Relaxed structures from a DFT study of these cases:
- an As dangling bond (backed by one As, one Ga and one In) with added SH near the interface of Al2O3 on As-terminated In0.5Ga0.5As(001)
- an As dangling bond (backed by one As, one Ga and one In) near the interface of Al2O3 on As-terminated In0.5Ga0.5As(001)

They can include metastable forms and reference structures, such as a clean host or a free molecule. Learned potentials proposed many of the starting structures, and made any amorphous part.

A periodic cell (Al58As56Ga24H4In24O81S, charge -2), relaxed in r2SCAN:
248
Lattice="11.849 0 0 0 11.7451 0 -0.5169 -0.4714 31.2563" pbc="T T T"
As 4.169 4.733 0.23
As 9.46 9.674 0.189
As 7.829 1.956 0.295
As 0.608 6.523 0.334
As 8.028 7.633 0.281
As 2.029 1.657 0.42
As 10.626 4.793 0.36
H 5.238 5.812 0.403
As 3.45 9.345 0.705
In 11.795 2.802 1.646
In 5.778 8.631 1.57
In 11.468 8.675 1.637
In 5.692 2.904 1.659
Ga 2.73 11.485 1.693
Ga 8.568 11.495 1.676
Ga 2.538 5.752 1.794
Ga 8.976 5.869 1.845
As 10.049 1.307 3.041
As 4.175 1.296 3.147
As 7.354 4.379 3.121
As 4.126 7.154 3.176
As 1.28 10.092 3.179
As 7.22 10.108 3.242
As 1.426 4.176 3.33
As 10.126 7.299 3.439
Ga 8.691 2.806 4.524
Ga 2.743 8.649 4.594
In 11.571 11.596 4.622
Ga 2.846 2.733 4.684
In 5.695 5.706 4.676
Ga 8.639 8.711 4.735
In 5.707 11.636 4.708
In 11.694 5.697 4.751
As 1.391 1.282 6.109
As 7.366 1.355 6.11
As 10.011 4.232 6.127
As 4.077 10.133 6.124
As 4.157 4.208 6.186
As 1.437 7.208 6.166
As 7.268 7.209 6.164
As 10.023 10.164 6.187
Ga 8.683 -0.107 7.607
In 5.76 2.758 7.633
In 11.651 2.774 7.563
Ga 2.774 5.709 7.59
Ga 8.65 5.73 7.582
In 5.681 8.689 7.615
In 11.642 8.661 7.606
Ga 2.732 11.577 7.602
As 4.121 1.294 9.087
As 10.056 1.331 9.075
As 1.384 4.259 9.054
As 7.312 4.279 9.103
As 4.109 7.172 9.075
As 10.016 7.193 9.075
As 1.385 10.123 9.105
As 7.306 10.168 9.074
In 11.636 -0.138 10.55
Ga 2.755 2.796 10.511
Ga 8.702 2.807 10.515
In 11.598 5.691 10.524
Ga 2.742 8.612 10.534
Ga 8.661 8.694 10.537
In 5.729 -0.143 10.586
In 5.678 5.724 10.57
As 1.366 1.378 11.992
As 7.338 1.395 12.015
As 10.051 4.201 12.044
As 1.333 7.155 11.996
As 7.279 7.216 12.006
As 4.152 10.044 11.985
As 10.045 10.154 12.035
As 4.095 4.229 12.054
Ga 2.766 -0.167 13.297
Ga 8.63 5.699 13.396
Ga 8.73 -0.031 13.471
Ga 2.64 5.66 13.474
In -0.221 8.642 13.493
In -0.196 2.782 13.596
In 5.765 2.829 13.551
In 5.723 8.637 13.585
As 4.107 1.232 14.787
As 1.393 10.239 14.807
As 3.973 7.114 14.919
As 9.938 7.131 14.867
As 7.384 10.265 14.889
As 7.291 4.412 15.049
As 10.09 1.333 15.14
As 1.355 4.238 15.139
Ga 8.746 8.766 16.311
Ga 2.818 8.852 16.266
In 5.596 -0.211 16.37
Ga 2.75 2.507 16.408
Ga 8.668 2.927 16.469
In 11.487 5.771 16.479
In -0.128 -0.245 16.603
In 5.479 5.717 16.557
As 0.722 7.96 17.498
As 6.552 7.96 17.512
H 8.384 0.328 17.739
As 4.522 3.529 17.725
As 2.068 0.568 17.786
As 7.278 1.367 17.771
As 10.609 9.45 17.918
As 4.638 9.589 17.86
As 9.953 4.497 18.243
H 1.044 7.673 18.951
Al 2.989 3.966 19.431
O 9.583 -0.241 19.717
O 1.388 4.656 19.819
O 6.838 5.9 19.824
Al -0.209 3.777 19.895
Al 6.888 7.835 19.913
O -0.03 1.979 19.994
Al 8.592 5.692 19.981
Al 1.552 1.077 20.088
Al 7.435 1.733 20.205
O 6.928 9.608 20.183
O 4.529 0.35 20.297
O 8.754 7.469 20.386
Al 10.369 1.052 20.49
O 9.097 2.323 20.533
O 3.82 5.188 20.502
Al 8.328 10.657 20.511
O 2.763 2.485 20.559
Al 5.616 10.811 20.626
O 6.068 2.778 20.731
Al 4.47 1.95 20.783
Al 5.448 5.759 20.893
O 7.121 0.151 20.96
Al 2.152 5.849 21.094
O 5.425 7.526 21.104
O 1.161 -0.093 21.325
O 2.587 7.548 21.386
O 11.023 3.96 21.555
O 8.643 4.934 21.6
Al 9.832 8.212 21.651
O 0.435 6.259 21.758
O -0.306 8.835 21.817
O 9.141 9.851 21.855
Al 9.326 3.333 22.026
Al 4.082 8.324 22.021
O 4.687 10.039 21.991
O 10.513 0.698 22.254
O 6.19 5.122 22.422
Al 0.655 10.367 22.354
O 4.373 2.632 22.524
Al 6.163 3.319 22.477
Al 1.041 7.792 22.453
O 2.266 4.934 22.63
O 7.79 2.551 22.667
Al 0.351 4.736 22.73
Al 2.736 3.29 22.836
O 1.017 2.903 22.934
Al 7.899 5.869 22.945
O 9.254 7.136 22.972
O 1.938 9.371 23.026
Al -0.356 1.842 23.213
Al 9.74 10.81 23.222
Al 4.777 10.947 23.567
O 5.908 0.71 23.741
O 10.142 2.92 23.689
O 4.051 7.678 23.711
O 11.402 10.646 23.812
O 8.465 -0.014 23.991
Al 7.497 1.457 24.026
O 3.543 0.481 24.166
O 1.101 7.407 24.214
O 6.087 3.129 24.311
O 7.085 7.006 24.259
O 6.108 9.934 24.275
O 8.321 4.812 24.398
O -0.359 5.111 24.403
Al 4.67 1.876 24.466
O 9.041 9.415 24.483
O 0.498 1.212 24.617
Al 8.835 7.692 24.617
Al 2.527 8.577 24.612
O 3.134 3.187 24.678
Al 5.358 7.119 24.748
O 3.774 9.918 24.836
Al 9.986 4.228 24.907
Al 7.671 10.394 24.885
Al 6.67 4.581 25.136
O 5.072 5.417 25.241
Al 0.023 -0.314 25.329
Al 1.645 2.277 25.438
Al 0.66 6.208 25.451
Al 3.079 -0.381 25.733
O 7.945 1.645 25.801
Al 3.552 4.607 25.824
O 9.729 7.05 25.923
Al 5.317 9.749 25.941
O 1.431 10.615 25.91
O 2.337 5.809 25.954
O 5.011 1.881 26.266
O 5.293 8.003 26.28
O 2.555 1.168 26.438
O 0.914 3.459 26.397
O 2.264 8.355 26.381
O 10.717 0.329 26.487
O 9.849 3.454 26.468
O 7.044 10.104 26.489
Al 9.539 1.653 26.696
Al 6.615 2.249 26.81
O 6.815 4.032 26.773
O 4.458 10.982 26.898
O 0.274 6.681 27.188
O 3.619 3.804 27.415
Al 10.27 7.817 27.415
O 11.166 9.369 27.371
Al 1.171 9.523 27.422
Al 2.199 6.917 27.535
Al 3.616 1.997 27.599
Al 5.217 7.551 28.021
O 8.944 11.269 28.023
Al 1.121 3.587 28.108
O 8.558 8.407 28.147
Al 7.748 9.99 28.105
Al 10.768 11.027 28.132
O 3.894 6.42 28.206
Al 9.74 3.759 28.333
O 7.036 1.874 28.434
O 9.497 2.007 28.443
Al 6.773 4.806 28.365
O 6.629 6.559 28.378
O 0.716 11.131 28.396
O 2.006 2.137 28.683
O -0.463 4.182 28.688
O 1.795 5.212 28.698
O 1.833 8.387 28.725
Al 4.857 11.091 28.669
O 8.468 4.903 28.767
O 4.718 9.03 28.807
O 4.579 1.243 28.888
O 10.25 6.786 28.886
Al 3.668 4.797 28.988
Al -0.025 5.901 29.033
O 6.603 10.951 29.035
Al 8.408 6.841 29.143
O 5.493 3.977 29.228
Al 8.289 0.775 29.254
O 3.136 10.968 29.286
Al 1.776 0.437 29.399
Al 5.814 2.217 29.71
Al 3.123 9.208 29.655
S 10.258 -0.21 30.39
H 11.246 0.705 30.703

A periodic cell (Al58As56Ga24H4In24O81S), relaxed in r2SCAN:
248
Lattice="11.849 0 0 0 11.7451 0 -0.5169 -0.4714 31.2563" pbc="T T T"
As 7.916 1.998 0.236
As 4.114 4.646 0.17
As 7.983 7.632 0.237
As 1.419 1.181 0.311
As 10.589 4.777 0.294
As 0.599 6.486 0.306
As 9.456 9.621 0.251
H 5.23 5.648 0.436
As 3.425 9.26 0.632
In 5.704 2.845 1.635
In 5.731 8.577 1.582
In 11.431 8.568 1.688
Ga 2.715 11.312 1.736
Ga 8.539 11.426 1.725
In 11.59 2.884 1.773
Ga 2.514 5.707 1.769
Ga 8.924 5.849 1.793
As 4.087 1.256 3.036
As 9.992 1.232 3.09
As 7.333 4.331 3.089
As 4.093 7.086 3.164
As 1.23 10.001 3.207
As 7.167 10.051 3.239
As 1.413 4.138 3.313
As 10.063 7.203 3.448
Ga 8.629 2.76 4.555
Ga 2.717 8.572 4.614
Ga 2.793 2.667 4.681
In 5.662 5.64 4.67
Ga 8.596 8.646 4.745
In 11.554 11.532 4.665
In 5.615 11.584 4.66
In 11.656 5.632 4.771
As 1.366 1.231 6.116
As 7.284 1.293 6.077
As 9.976 4.166 6.131
As 4.039 10.08 6.112
As 4.123 4.138 6.163
As 1.399 7.146 6.166
As 7.226 7.148 6.157
As 9.982 10.098 6.182
In 5.726 2.709 7.646
In 11.622 2.723 7.586
Ga 2.745 5.649 7.591
Ga 8.621 5.68 7.59
In 5.653 8.643 7.62
In 11.614 8.609 7.624
Ga 2.709 11.523 7.617
Ga 8.631 11.585 7.594
As 4.099 1.238 9.09
As 10.017 1.27 9.059
As 1.362 4.212 9.056
As 7.286 4.231 9.098
As 4.083 7.12 9.063
As 9.991 7.138 9.075
As 1.361 10.075 9.104
As 7.278 10.12 9.069
Ga 2.74 2.751 10.518
Ga 8.684 2.762 10.515
In 11.585 5.652 10.54
Ga 2.726 8.566 10.542
Ga 8.643 8.651 10.543
In 5.661 5.687 10.574
In 5.715 11.556 10.603
In 11.613 11.565 10.553
As 1.351 1.336 11.988
As 7.329 1.355 12.015
As 10.039 4.153 12.043
As 1.324 7.117 12.005
As 7.263 7.178 12.005
As 4.138 9.998 11.992
As 10.031 10.11 12.033
As 4.085 4.187 12.05
Ga 2.76 -0.198 13.305
Ga 8.627 5.666 13.397
Ga 8.727 -0.066 13.474
Ga 2.641 5.621 13.482
In -0.224 8.614 13.505
In -0.193 2.749 13.603
In 5.764 2.799 13.555
In 5.715 8.597 13.6
As 4.109 1.208 14.793
As 1.391 10.213 14.817
As 3.975 7.065 14.936
As 9.937 7.096 14.867
As 7.381 10.233 14.887
As 10.101 1.295 15.14
As 1.361 4.205 15.147
As 7.293 4.38 15.054
Ga 8.751 8.739 16.307
Ga 2.822 8.823 16.267
In 5.602 -0.237 16.374
Ga 2.757 2.479 16.424
Ga 8.68 2.89 16.46
In 11.5 5.752 16.481
In 5.503 5.687 16.584
In -0.115 11.478 16.628
As 0.725 7.942 17.501
As 6.557 7.946 17.513
H 8.409 0.29 17.729
As 2.099 0.545 17.803
As 7.308 1.333 17.771
As 4.537 3.484 17.77
As 10.606 9.426 17.921
As 4.633 9.568 17.861
As 9.98 4.493 18.259
H 1.044 7.647 18.953
Al 3.009 3.99 19.451
O 9.63 -0.219 19.732
O 1.409 4.701 19.772
O 6.88 5.915 19.838
Al -0.16 3.78 19.892
Al 6.92 7.863 19.908
O 0.022 1.992 19.985
Al 8.636 5.721 19.974
Al 1.593 1.082 20.098
Al 7.504 1.759 20.194
O 6.953 9.643 20.163
O 4.561 0.393 20.289
O 8.779 7.5 20.394
Al 10.431 1.065 20.501
O 9.169 2.353 20.529
Al 8.357 10.685 20.503
O 3.831 5.194 20.567
Al 5.655 10.858 20.624
Al 4.534 2.013 20.719
O 2.763 2.528 20.651
O 6.147 2.826 20.696
Al 5.483 5.777 20.897
O 7.161 0.185 20.96
Al 2.13 5.871 21.064
O 5.456 7.546 21.095
O 1.172 -0.088 21.308
O 2.623 7.548 21.415
O 11.174 3.898 21.624
O 8.76 4.97 21.602
Al 9.867 8.262 21.642
O 0.389 6.403 21.657
O -0.289 8.923 21.838
O 9.146 9.885 21.868
Al 9.374 3.344 22.028
Al 4.132 8.354 22.005
O 4.745 10.068 21.998
O 10.533 0.738 22.276
O 6.267 5.153 22.417
Al 1.073 7.877 22.42
Al 0.672 10.429 22.385
O 4.453 2.682 22.475
Al 6.22 3.347 22.451
O 2.028 4.802 22.525
O 7.836 2.571 22.648
Al 2.749 3.225 22.725
Al 0.224 4.999 22.7
Al 7.964 5.913 22.924
O 9.319 7.178 22.974
O 1.959 9.417 23.031
Al 9.766 10.857 23.214
Al 11.456 1.846 23.325
O 1.268 2.467 23.28
Al 4.821 10.999 23.561
O 5.934 0.761 23.726
O 10.143 3 23.689
O 4.099 7.737 23.706
O 11.428 10.725 23.841
O 8.507 0.033 24.008
Al 7.519 1.496 24.015
O 3.568 0.53 24.101
O 7.13 7.07 24.236
O 1.167 7.378 24.153
O 6.153 3.168 24.301
O 6.154 10.014 24.34
Al 4.679 1.955 24.404
O 8.352 4.875 24.396
O -0.385 5.191 24.391
O 9.084 9.457 24.506
O 3.26 3.3 24.597
Al 8.872 7.734 24.611
Al 2.583 8.601 24.573
Al 5.414 7.205 24.747
O 3.796 9.978 24.838
Al 9.985 4.275 24.93
Al 7.734 10.452 24.93
O 0.053 1.369 24.969
Al 6.687 4.661 25.082
Al 1.576 2.376 25.193
O 5.11 5.505 25.22
Al -0.092 -0.292 25.429
Al 0.728 6.21 25.437
Al 3.056 -0.294 25.658
O 7.965 1.667 25.81
Al 3.583 4.658 25.76
O 2.422 5.914 25.946
O 9.733 7.069 25.928
O 1.405 10.708 25.904
Al 5.348 9.849 25.968
O 5.015 1.932 26.218
O 2.516 1.296 26.284
O 1.033 3.631 26.255
O 5.342 8.095 26.284
O 2.254 8.42 26.331
O 9.885 3.457 26.486
O 10.477 0.116 26.606
O 7.136 10.222 26.565
Al 9.577 1.673 26.666
Al 6.613 2.344 26.732
O 6.831 4.112 26.724
O 4.439 11.089 26.881
O 0.299 6.709 27.165
O 3.638 3.877 27.379
Al 10.329 7.795 27.406
O 11.214 9.351 27.435
Al 1.207 9.566 27.368
Al 3.613 2.071 27.465
Al 2.237 6.992 27.505
Al 1.161 3.648 27.978
Al 5.262 7.618 28.012
O 3.913 6.52 28.229
O 8.588 8.413 28.167
Al 7.797 9.992 28.202
Al 10.797 10.964 28.216
Al 6.789 4.856 28.317
O 6.664 6.607 28.349
O 9.437 1.944 28.44
O 6.951 2.029 28.395
Al 9.741 3.718 28.37
O 0.733 11.198 28.354
O 1.993 2.182 28.613
O -0.434 4.159 28.629
O 9.067 11.145 28.626
Al 4.856 11.226 28.626
O 1.811 5.256 28.662
O 1.898 8.476 28.68
O 4.528 1.356 28.85
O 8.478 4.903 28.76
O 4.804 9.136 28.787
Al 3.683 4.869 28.938
O 10.278 6.768 28.877
Al 0 5.881 28.992
O 6.623 11.141 28.967
Al 8.437 6.838 29.115
Al 8.008 0.783 29.186
O 5.475 4.115 29.212
Al 1.826 0.511 29.276
O 3.169 11.047 29.305
Al 3.188 9.269 29.618
Al 5.737 2.369 29.685
S 11.047 11.092 30.81
H 10.009 0.126 31.179

A periodic cell (Al58As56Ga24H4In24O81S, charge -2), relaxed in r2SCAN:
248
Lattice="11.849 0 0 0 11.7451 0 -0.5169 -0.4714 31.2563" pbc="T T T"
As 4.171 4.732 0.234
As 9.489 9.691 0.21
As 7.806 1.955 0.292
As 0.611 6.514 0.346
As 8.058 7.66 0.275
As 2.057 1.652 0.423
As 10.632 4.783 0.371
H 5.238 5.817 0.402
As 3.468 9.349 0.7
In 11.818 2.773 1.635
In 5.79 8.634 1.576
In 5.693 2.899 1.661
In 11.488 8.672 1.655
Ga 2.75 11.488 1.698
Ga 8.57 11.501 1.694
Ga 2.544 5.744 1.803
Ga 8.99 5.874 1.852
As 10.053 1.313 3.046
As 7.356 4.385 3.121
As 4.185 1.297 3.163
As 4.133 7.154 3.179
As 1.298 10.096 3.186
As 1.428 4.165 3.331
As 7.227 10.107 3.253
As 10.136 7.299 3.45
Ga 8.695 2.813 4.527
Ga 2.754 8.648 4.601
In 11.577 11.597 4.623
Ga 2.851 2.732 4.692
In 5.702 5.707 4.681
Ga 8.647 8.71 4.746
In 5.716 11.638 4.721
In 11.703 5.689 4.755
As 1.396 1.281 6.115
As 7.376 1.357 6.117
As 10.016 4.232 6.134
As 4.085 10.131 6.132
As 4.163 4.209 6.191
As 1.444 7.205 6.169
As 7.273 7.208 6.171
As 10.032 10.164 6.192
Ga 8.691 -0.106 7.613
In 5.766 2.757 7.637
In 11.656 2.771 7.568
Ga 2.78 5.708 7.595
Ga 8.655 5.729 7.588
In 5.688 8.688 7.623
In 11.65 8.657 7.61
Ga 2.736 11.575 7.607
As 4.126 1.292 9.092
As 10.062 1.33 9.082
As 1.389 4.258 9.059
As 7.317 4.277 9.108
As 4.114 7.17 9.081
As 10.022 7.192 9.081
As 1.39 10.12 9.11
As 7.313 10.168 9.079
Ga 2.759 2.794 10.515
Ga 8.706 2.805 10.521
In 11.603 5.689 10.528
Ga 2.747 8.609 10.539
Ga 8.666 8.692 10.542
In 5.734 -0.145 10.59
In 11.641 -0.142 10.554
In 5.683 5.721 10.575
As 1.37 1.376 11.996
As 7.342 1.393 12.021
As 10.055 4.199 12.05
As 1.337 7.153 12
As 7.283 7.215 12.01
As 4.157 10.042 11.99
As 10.049 10.153 12.04
As 4.098 4.227 12.058
Ga 2.769 -0.17 13.301
Ga 8.634 5.697 13.4
Ga 8.733 -0.033 13.476
Ga 2.643 5.657 13.477
In -0.217 8.639 13.497
In -0.193 2.778 13.599
In 5.767 2.827 13.555
In 5.727 8.634 13.589
As 4.109 1.23 14.791
As 1.396 10.236 14.812
As 3.976 7.111 14.923
As 9.94 7.13 14.871
As 7.388 10.262 14.893
As 10.093 1.331 15.145
As 1.358 4.235 15.142
As 7.293 4.41 15.052
Ga 2.819 8.848 16.27
Ga 8.75 8.764 16.316
In 5.598 -0.214 16.371
Ga 2.752 2.505 16.411
Ga 8.67 2.925 16.471
In 11.489 5.768 16.481
In -0.126 -0.249 16.607
In 5.482 5.713 16.56
As 0.725 7.955 17.503
As 6.553 7.958 17.514
H 8.383 0.326 17.74
As 4.523 3.526 17.729
As 2.069 0.567 17.79
As 7.278 1.365 17.771
As 10.613 9.447 17.924
As 4.641 9.587 17.863
As 9.951 4.496 18.242
H 1.047 7.669 18.956
Al 2.985 3.966 19.43
O 9.578 -0.246 19.717
O 1.384 4.654 19.818
O 6.834 5.898 19.824
Al -0.213 3.775 19.894
Al 6.885 7.833 19.913
O -0.034 1.977 19.995
Al 8.588 5.69 19.979
Al 1.549 1.077 20.089
Al 7.432 1.731 20.204
O 6.924 9.605 20.184
O 4.524 0.351 20.295
O 8.751 7.466 20.385
Al 10.365 1.047 20.489
O 9.095 2.319 20.532
O 3.816 5.188 20.501
Al 8.322 10.655 20.512
O 2.759 2.487 20.563
Al 5.61 10.809 20.62
O 6.066 2.778 20.73
Al 4.468 1.95 20.781
Al 5.444 5.757 20.892
O 7.115 0.149 20.957
Al 2.148 5.848 21.093
O 5.421 7.524 21.105
O 1.158 -0.094 21.326
O 2.582 7.548 21.384
O 11.017 3.961 21.552
O 8.638 4.93 21.597
Al 9.827 8.21 21.651
O 0.43 6.258 21.756
O -0.311 8.833 21.817
O 9.135 9.848 21.857
Al 9.323 3.33 22.025
Al 4.077 8.323 22.018
O 4.68 10.039 21.988
O 10.509 0.692 22.253
O 6.187 5.12 22.422
Al 0.651 10.365 22.353
O 4.371 2.631 22.523
Al 6.161 3.317 22.476
Al 1.036 7.79 22.452
O 2.262 4.935 22.628
O 7.787 2.546 22.665
Al 0.347 4.734 22.727
Al 2.731 3.288 22.828
O 1.012 2.903 22.922
Al 7.898 5.864 22.943
O 9.246 7.134 22.972
O 1.932 9.37 23.025
Al -0.357 1.838 23.206
Al 9.737 10.806 23.223
Al 4.772 10.948 23.562
O 5.902 0.71 23.738
O 10.141 2.914 23.686
O 4.046 7.677 23.708
O 11.399 10.643 23.812
O 8.46 -0.022 23.992
Al 7.493 1.452 24.023
O 3.539 0.481 24.164
O 1.097 7.405 24.211
O 6.084 3.131 24.309
O 7.08 6.992 24.268
O 6.101 9.932 24.269
O 8.322 4.806 24.393
O -0.362 5.107 24.4
Al 4.665 1.878 24.461
O 9.037 9.406 24.484
O 0.505 1.209 24.605
Al 8.834 7.683 24.621
Al 2.521 8.576 24.61
O 3.125 3.186 24.673
Al 5.347 7.112 24.747
O 3.768 9.917 24.835
Al 9.985 4.221 24.906
Al 7.665 10.383 24.882
Al 6.665 4.588 25.127
O 5.06 5.412 25.237
Al 0.028 -0.312 25.323
Al 1.643 2.276 25.436
Al 0.654 6.207 25.449
Al 3.08 -0.378 25.732
O 7.935 1.641 25.797
Al 3.541 4.604 25.823
O 9.734 7.038 25.92
Al 5.308 9.741 25.933
O 1.432 10.619 25.915
O 2.33 5.809 25.959
O 5 1.89 26.262
O 5.277 7.995 26.278
O 2.551 1.168 26.437
O 0.911 3.459 26.394
O 2.258 8.356 26.379
O 10.728 0.337 26.481
O 9.845 3.444 26.467
O 7.035 10.073 26.482
Al 9.528 1.643 26.692
Al 6.605 2.26 26.799
O 6.812 4.041 26.766
O 4.469 10.988 26.891
O 0.264 6.687 27.185
O 3.609 3.807 27.419
Al 10.3 7.794 27.411
O 11.169 9.364 27.371
Al 1.172 9.527 27.426
Al 2.192 6.921 27.536
Al 3.608 1.999 27.601
Al 5.217 7.552 28.022
O 8.947 11.248 27.972
Al 1.117 3.581 28.105
O 8.569 8.39 28.143
Al 7.762 9.965 28.082
Al 10.762 11.029 28.115
O 3.886 6.429 28.217
Al 9.729 3.738 28.333
O 7.012 1.884 28.425
O 9.465 1.988 28.435
Al 6.771 4.807 28.36
O 6.628 6.56 28.38
O 0.704 11.128 28.404
O 2 2.133 28.682
O -0.471 4.164 28.69
O 1.784 5.211 28.699
O 1.844 8.393 28.725
Al 4.87 11.104 28.66
O 8.466 4.898 28.766
O 4.748 9.048 28.805
O 4.575 1.245 28.888
O 10.258 6.775 28.892
Al 3.662 4.802 28.991
O 6.645 10.987 29.014
Al -0.029 5.88 29.052
Al 8.417 6.832 29.139
Al 8.212 0.713 29.22
O 5.485 3.988 29.226
O 3.14 10.97 29.267
Al 1.769 0.431 29.406
Al 3.138 9.215 29.649
Al 5.802 2.231 29.713
S 10.215 -0.139 30.389
H 10.961 0.991 30.473
